When an As(Se) center (site 3 of 3) in Mg₂CdSe₃ (space group Cc) (16.7% As-doped) is calculated with optB88-vdW (remark: doubtful), the calculated largest eigenvalue gap in the neighborhood of the Fermi level is 1.290 eV.

When MgInAlTe₄ (space group I4̄) is calculated with RS-DDH, the calculated largest eigenvalue gap in the neighborhood of the Fermi level is 2.168 eV and the calculated HOMO-LUMO gap is 2.168 eV.